Relaxed structures from a DFT study of a Ga dangling bond (backed by three N) near the interface of SiO2 on GaN(1-100)

They can include metastable forms and reference structures, such as a clean host or a free molecule. Learned potentials proposed many of the starting structures, and made any amorphous part.

A reaction's end (Ga80H5N80O71Si35, net moment 1 μB), relaxed in HSE06:
271
Lattice="12.7344 0 0 0 10.3688 0 -0.7418 0.9081 25.2844" pbc="T T T"
N 10.903 4.715 0.404
Ga 10.923 2.742 0.605
N 4.59 4.857 0.624
Ga 1.398 8.059 0.605
N 10.859 9.904 0.639
N 1.476 10.047 0.593
Ga 1.411 2.806 0.688
N 7.714 4.594 0.699
N 1.406 4.758 0.667
Ga 10.959 7.949 0.651
Ga 4.595 2.897 0.825
Ga 4.543 8.084 0.796
N 4.633 10.036 0.806
Ga 7.754 8.089 0.879
N 7.708 10.009 0.889
Ga 7.748 2.696 1.009
Ga 12.538 0.251 1.508
Ga 9.352 5.353 1.549
Ga 12.496 5.426 1.484
N 12.522 2.198 1.575
Ga 2.97 5.487 1.604
N 9.348 7.319 1.601
N 12.557 7.383 1.577
Ga 9.376 0.234 1.738
Ga 2.992 0.296 1.695
N 2.987 2.245 1.685
N 9.43 2.167 1.745
Ga 6.177 5.42 1.668
N 2.933 7.432 1.654
N 6.165 7.377 1.663
Ga 6.138 0.283 1.846
N 6.114 2.213 1.848
N 12.514 4.789 3.349
Ga 12.522 2.826 3.426
N 2.981 4.815 3.431
N 9.357 4.782 3.414
Ga 12.542 8.012 3.427
N 12.537 9.975 3.371
Ga 9.389 2.829 3.548
Ga 2.971 2.859 3.514
N 6.16 4.807 3.495
Ga 2.948 8.03 3.5
Ga 6.156 8.002 3.547
Ga 9.369 7.974 3.49
N 9.359 9.929 3.521
N 2.976 9.986 3.491
Ga 6.154 2.856 3.632
N 6.157 9.949 3.603
Ga 1.36 5.429 4.349
Ga 10.976 0.225 4.391
Ga 1.362 0.251 4.378
N 1.366 2.206 4.381
N 10.976 2.181 4.419
Ga 4.55 5.442 4.412
Ga 7.778 5.422 4.402
Ga 10.958 5.418 4.355
N 1.366 7.382 4.405
N 4.544 7.388 4.419
N 7.77 7.368 4.414
N 10.969 7.369 4.384
Ga 4.544 0.249 4.466
Ga 7.778 0.23 4.462
N 4.541 2.203 4.462
N 7.784 2.189 4.45
Ga 1.37 2.835 6.226
Ga 10.951 2.829 6.249
N 1.372 4.791 6.194
N 4.565 4.795 6.242
N 7.769 4.785 6.235
N 10.945 4.785 6.202
Ga 10.965 8.007 6.241
N 1.376 9.972 6.213
N 10.958 9.96 6.225
Ga 4.558 2.841 6.284
Ga 7.775 2.83 6.282
Ga 1.378 8.017 6.253
Ga 4.551 8.016 6.274
Ga 7.766 8.008 6.267
N 4.553 9.966 6.274
N 7.766 9.96 6.277
Ga 2.957 5.431 7.145
N -0.205 2.189 7.162
N 2.956 2.193 7.15
N 6.169 2.194 7.167
N 9.365 2.19 7.186
Ga -0.208 5.424 7.154
Ga 6.171 5.425 7.158
Ga 9.366 5.419 7.16
N -0.19 7.377 7.203
N 2.959 7.383 7.202
N 6.155 7.376 7.167
N 9.373 7.371 7.157
Ga -0.198 10.603 7.163
Ga 2.954 10.607 7.168
Ga 6.157 10.605 7.168
Ga 9.371 10.603 7.163
Ga -0.216 2.833 8.988
Ga 2.965 2.834 8.973
Ga 6.172 2.838 8.997
Ga 9.351 2.831 9.026
N -0.214 4.79 8.996
N 2.96 4.792 8.976
N 6.176 4.791 8.996
N 9.361 4.782 9.001
Ga 6.149 8.012 9.009
Ga 9.378 8.013 8.991
N -0.198 9.962 8.994
N 2.961 9.967 8.994
N 6.151 9.963 8.987
N 9.36 9.968 8.992
Ga -0.173 8.013 9.06
Ga 2.961 8.021 9.062
N 1.376 2.175 9.867
N 4.571 2.182 9.867
N 10.941 2.198 9.946
Ga 4.563 5.438 9.877
Ga 7.775 5.404 9.937
Ga 1.376 5.452 9.912
N 7.771 7.356 9.863
Ga 1.385 10.578 9.939
Ga 4.556 10.59 9.909
Ga 7.744 10.621 9.876
Ga 10.952 10.606 9.911
N 7.747 2.208 9.953
Ga 10.936 5.41 9.955
N 4.556 7.388 9.983
N 10.96 7.364 9.954
N 1.407 7.397 10.085
Ga 1.382 2.869 11.642
Ga 7.778 8.032 11.646
Ga 4.557 2.845 11.662
N 1.367 4.832 11.723
N 4.567 4.801 11.681
N 4.537 9.956 11.73
N 7.727 9.976 11.675
N 10.954 9.952 11.727
Ga 7.72 2.832 11.811
Ga 10.947 2.847 11.781
N 7.794 4.774 11.8
N 10.911 4.795 11.811
Ga 4.58 8.021 11.847
Ga 10.963 8.004 11.774
N 1.39 9.931 11.764
Ga 1.417 8.011 12.016
N 2.957 2.226 12.523
N -0.157 2.146 12.62
N 9.343 2.145 12.642
Ga 6.153 5.374 12.65
N 6.256 7.331 12.614
Ga 9.33 10.58 12.591
N 6.095 2.138 12.715
Ga 2.99 5.408 12.656
N 9.326 7.421 12.652
Ga -0.197 10.544 12.693
Ga 6.139 10.542 12.663
Ga 2.967 10.613 12.717
Ga -0.208 5.369 12.752
Ga 9.346 5.44 12.812
N -0.238 7.323 12.912
N 3.111 7.366 13.113
H 9.368 2.416 13.624
Si 0.049 2.764 14.245
Si 2.904 2.86 14.163
O 2.896 4.444 14.158
O 5.995 4.403 14.18
O 6.1 9.534 14.187
O 9.169 9.774 14.189
H 2.891 10.284 14.201
Si 5.763 2.834 14.314
O -0.177 4.343 14.256
Si 6.38 7.965 14.255
Si 9.222 8.182 14.254
O -0.228 9.617 14.271
Si 12.15 8.079 14.511
O 9.449 5.043 14.597
O 1.517 2.303 14.787
O 4.284 2.352 14.821
Si 3.643 7.478 14.881
O 7.835 7.606 14.893
O 10.608 7.756 14.942
O 5.22 7.08 14.953
O 11.658 1.942 15.062
O 6.695 2.148 15.408
O 3.693 8.911 15.686
O 2.856 6.452 15.845
O 0.163 7.397 15.762
Si 9.348 4.725 16.164
O 7.896 4.137 16.529
Si 11.369 2.323 16.596
O 10.382 3.565 16.608
Si 7.262 2.7 16.805
O 8.234 1.484 17.158
O 0.032 2.746 17.271
O 9.587 5.892 17.258
Si 3.898 9.159 17.286
O 10.776 1.063 17.412
Si 0.096 7.595 17.376
Si 2.783 6.421 17.471
O 0.397 9.17 17.595
O 2.8 10.293 17.652
O 1.245 6.597 17.933
O 6.25 2.938 18.023
O 3.627 7.71 17.971
O 5.285 9.621 18.014
Si 9.364 1.098 18.195
O 3.412 5.102 18.157
O 11.481 7.291 18.189
Si 1.443 10 18.482
Si 10.115 6.553 18.623
Si 0.431 2.521 18.813
O 9.051 10.044 18.814
O 0.825 0.984 19.059
O 1.629 3.491 19.143
O 8.952 7.535 19.162
O 9.409 2.251 19.333
Si 3.096 4.035 19.338
O 4.128 2.808 19.373
Si 5.713 2.564 19.483
Si 5.627 9.859 19.602
O 1.842 9.031 19.687
O 6.029 1.033 19.837
O 11.948 2.945 19.764
Si 8.561 8.927 19.845
O 10.427 5.61 19.929
O 6.948 9.011 20.064
Si 10.594 2.407 20.424
O 4.324 9.564 20.54
O 6.377 3.448 20.674
O 3.152 4.684 20.808
Si 2.918 8.79 20.84
O 3.309 7.246 20.918
O 10.893 0.924 20.957
O 8.164 5.336 21.167
O 5.489 5.853 21.227
O 9.403 9.129 21.24
Si 9.768 5.089 21.319
O 10.089 3.509 21.484
Si 6.684 4.789 21.507
Si 3.887 5.901 21.52
O 12.055 9.002 21.781
Si 10.717 9.931 21.794
O 2.065 9.16 22.151
O 10.357 5.78 22.697
Si 0.585 9.301 22.792
O 6.667 4.61 23.128
O 3.497 5.806 23.102
O 0.32 10.884 23.119
O 10.522 10.444 23.308
H 7.676 9.097 23.652
O 2.637 0.938 23.831
O 8.219 11.074 23.821
O 8.254 6.523 23.919
H 6.382 8.13 23.881
O 5.436 11.177 23.863
Si 9.871 6.453 24.098
O 5.67 6.768 24.09
Si 6.911 5.73 24.25
O 0.548 8.437 24.151
O 6.92 8.887 24.218
Si 9.764 1.064 24.293
Si 1.1 1.309 24.26
O 10.339 7.951 24.344
O 10.095 2.623 24.365
O 0.782 2.867 24.364
Si 4.05 6.616 24.368
Si 6.866 1.228 24.541
Si 4.03 1.357 24.495
O 3.583 8.128 24.49
O 4.079 2.948 24.551
O 7.012 2.784 24.702
H 0.691 6.005 24.987

A reaction's end (Ga80H5N80O71Si35, net moment 1 μB), relaxed in HSE06 under constraints:
271
Lattice="12.7344 0 0 0 10.3688 0 -0.7418 0.9081 25.2844" pbc="T T T"
N 10.892 4.686 0.446
Ga 10.839 7.963 0.5
Ga 10.925 2.732 0.627
N 4.584 4.853 0.636
Ga 1.354 8.063 0.608
N 10.858 9.946 0.639
N 1.455 10.053 0.609
Ga 1.399 2.814 0.698
N 7.715 4.599 0.719
N 1.389 4.768 0.675
Ga 4.586 2.892 0.82
Ga 4.528 8.08 0.79
Ga 7.72 8.053 0.845
N 4.619 10.033 0.818
N 7.704 9.997 0.898
Ga 7.723 2.689 0.982
Ga 12.517 0.253 1.506
Ga 12.469 5.463 1.463
N 12.524 2.202 1.601
Ga 9.343 5.35 1.56
Ga 2.962 5.496 1.593
N 9.318 7.293 1.645
N 12.487 7.414 1.553
Ga 9.357 0.222 1.718
Ga 2.981 0.298 1.69
N 2.975 2.25 1.696
N 9.405 2.161 1.734
Ga 6.169 5.419 1.668
N 2.906 7.437 1.659
N 6.131 7.369 1.691
Ga 6.142 0.284 1.829
N 6.094 2.217 1.861
N 12.501 4.805 3.349
Ga 12.512 2.841 3.427
N 2.968 4.824 3.434
N 9.345 4.774 3.433
Ga 12.509 8.018 3.395
N 12.523 9.982 3.38
Ga 9.371 2.824 3.532
Ga 2.96 2.866 3.512
N 6.149 4.809 3.506
Ga 2.929 8.036 3.493
Ga 6.142 8.006 3.541
Ga 9.355 7.972 3.478
N 9.348 9.932 3.522
N 2.962 9.993 3.497
Ga 6.14 2.859 3.629
N 6.144 9.955 3.603
Ga 1.345 5.443 4.336
Ga 10.961 0.229 4.381
Ga 1.347 0.258 4.371
N 1.354 2.216 4.389
N 10.961 2.188 4.417
Ga 7.768 5.428 4.399
Ga 10.946 5.425 4.351
Ga 4.538 5.45 4.406
N 1.341 7.394 4.397
N 4.525 7.396 4.425
N 7.754 7.373 4.424
N 10.954 7.374 4.392
Ga 7.767 0.23 4.45
Ga 4.534 0.255 4.456
N 4.527 2.21 4.47
N 7.771 2.19 4.453
Ga 1.359 2.844 6.223
Ga 10.938 2.835 6.241
N 1.36 4.801 6.19
N 4.554 4.803 6.242
N 7.758 4.79 6.237
N 10.935 4.791 6.204
Ga 1.362 8.025 6.238
Ga 10.953 8.014 6.233
N 1.364 9.98 6.212
N 10.947 9.968 6.224
Ga 4.546 2.848 6.282
Ga 7.764 2.835 6.276
Ga 4.537 8.024 6.268
Ga 7.753 8.015 6.261
N 4.542 9.974 6.272
N 7.755 9.966 6.275
Ga 2.945 5.439 7.138
Ga 12.515 5.432 7.147
N 2.945 2.201 7.151
N 6.159 2.201 7.166
N 9.354 2.196 7.184
N 12.517 2.197 7.158
Ga 6.161 5.432 7.153
Ga 9.355 5.425 7.155
N -0.202 7.384 7.2
N 2.943 7.391 7.197
N 6.141 7.383 7.166
N 9.362 7.377 7.155
Ga -0.209 10.61 7.156
Ga 2.943 10.614 7.161
Ga 6.146 10.611 7.16
Ga 9.36 10.608 7.156
Ga -0.226 2.839 8.981
Ga 2.956 2.84 8.97
Ga 6.163 2.843 8.993
Ga 9.341 2.836 9.022
N -0.223 4.797 8.99
N 2.951 4.799 8.97
N 6.168 4.796 8.992
N 9.351 4.787 8.997
Ga 6.139 8.018 9.004
Ga 9.368 8.018 8.985
N -0.208 9.968 8.988
N 2.952 9.973 8.989
N 6.142 9.969 8.982
N 9.351 9.974 8.988
Ga -0.183 8.02 9.053
Ga 2.95 8.028 9.053
N 1.366 2.18 9.86
N 4.563 2.188 9.864
N 7.738 2.213 9.95
N 10.932 2.203 9.939
Ga 4.555 5.442 9.873
Ga 7.767 5.408 9.935
Ga 10.928 5.415 9.95
Ga 1.367 5.457 9.906
N 7.762 7.361 9.857
N 10.951 7.37 9.948
Ga 1.376 10.583 9.934
Ga 4.547 10.595 9.904
Ga 7.735 10.625 9.871
Ga 10.944 10.611 9.906
N 4.545 7.393 9.975
N 1.397 7.402 10.076
Ga 1.375 2.872 11.636
Ga 7.772 8.035 11.641
Ga 4.552 2.846 11.662
N 1.36 4.835 11.714
N 4.561 4.803 11.675
N 4.53 9.959 11.722
N 7.72 9.979 11.668
N 10.946 9.954 11.721
Ga 7.713 2.834 11.811
Ga 10.94 2.849 11.775
N 7.787 4.777 11.796
N 10.905 4.798 11.802
Ga 4.573 8.024 11.84
Ga 10.956 8.006 11.77
N 1.383 9.933 11.756
Ga 1.408 8.014 12.01
N 2.949 2.227 12.514
N -0.165 2.148 12.609
N 9.337 2.147 12.636
Ga 2.983 5.41 12.649
Ga 6.146 5.375 12.648
N 6.249 7.332 12.602
N 9.319 7.421 12.645
Ga 9.323 10.582 12.586
N 6.09 2.139 12.717
Ga -0.214 5.37 12.746
Ga -0.204 10.547 12.689
Ga 6.132 10.544 12.659
Ga 2.959 10.615 12.712
Ga 9.342 5.44 12.812
N -0.244 7.324 12.903
N 3.101 7.367 13.097
H 9.365 2.417 13.619
O 2.886 4.444 14.147
Si 0.041 2.763 14.237
Si 2.895 2.86 14.155
O -0.182 4.342 14.245
O 5.99 4.402 14.175
Si 6.372 7.963 14.246
Si 9.215 8.181 14.248
O 6.094 9.532 14.178
O 9.158 9.773 14.181
H 2.885 10.28 14.195
Si 5.755 2.834 14.322
O -0.231 9.614 14.261
Si 12.146 8.078 14.508
O 9.471 5.035 14.591
O 1.509 2.3 14.774
O 4.272 2.351 14.811
O 5.212 7.072 14.933
Si 3.636 7.477 14.875
O 7.828 7.601 14.881
O 10.602 7.757 14.931
O 11.656 1.933 15.049
O 6.664 2.147 15.43
O 3.693 8.907 15.676
O 2.85 6.444 15.83
O 0.157 7.389 15.754
Si 9.369 4.708 16.16
O 7.914 4.117 16.501
Si 11.376 2.293 16.593
O 10.404 3.549 16.602
Si 7.27 2.693 16.817
O 8.234 1.462 17.14
O 0.044 2.696 17.27
O 9.602 5.87 17.256
Si 3.904 9.147 17.281
O 10.771 1.024 17.38
Si 0.096 7.581 17.373
Si 2.786 6.405 17.459
O 0.398 9.155 17.588
O 2.801 10.275 17.647
O 1.248 6.581 17.918
O 3.641 7.689 17.952
O 5.292 9.613 17.998
O 6.3 2.963 18.062
O 3.409 5.083 18.138
Si 9.364 1.06 18.176
O 11.485 7.273 18.187
Si 1.45 9.97 18.485
Si 10.122 6.529 18.629
Si 0.445 2.487 18.817
O 9.049 10.007 18.79
O 0.837 0.951 19.075
O 1.649 3.455 19.137
O 8.952 7.505 19.158
O 9.424 2.214 19.306
Si 3.106 4.03 19.339
O 4.16 2.822 19.389
Si 5.742 2.564 19.513
Si 5.64 9.851 19.59
O 1.859 8.978 19.666
O 6.05 1.023 19.819
O 11.956 2.914 19.756
Si 8.568 8.901 19.843
O 10.444 5.585 19.931
O 6.952 8.991 20.044
Si 10.598 2.368 20.411
O 4.325 9.575 20.514
O 6.395 3.416 20.732
O 3.138 4.706 20.796
Si 2.931 8.792 20.839
O 10.897 0.895 20.957
O 3.347 7.258 20.959
O 8.174 5.322 21.138
O 5.5 5.817 21.245
O 9.424 9.1 21.221
Si 9.769 5.047 21.31
O 10.075 3.465 21.46
Si 6.71 4.775 21.538
Si 3.901 5.893 21.537
O 12.063 8.996 21.797
Si 10.713 9.91 21.81
O 2.067 9.205 22.125
O 10.344 5.685 22.711
Si 0.596 9.32 22.794
O 3.523 5.785 23.118
O 0.298 10.899 23.125
O 6.755 4.652 23.162
O 10.507 10.431 23.322
H 6.684 8.379 23.745
O 8.242 0.93 23.763
O 5.391 11.135 23.85
O 2.609 0.908 23.853
O 8.306 6.581 23.986
Si 9.922 6.398 24.109
O 5.684 6.793 24.128
O 0.615 8.462 24.153
Si 9.773 1.112 24.279
Si 1.081 1.311 24.273
Si 6.942 5.798 24.272
O 10.611 7.8 24.341
O 7.063 9.068 24.296
O 10.195 2.656 24.369
O 0.778 2.872 24.381
Si 4.075 6.618 24.374
Si 6.841 1.171 24.516
Si 4.009 1.342 24.492
O 4.008 2.934 24.549
O 3.551 8.109 24.502
H 8.578 9.073 24.483
O 6.812 2.746 24.721
H 0.681 6.01 24.993
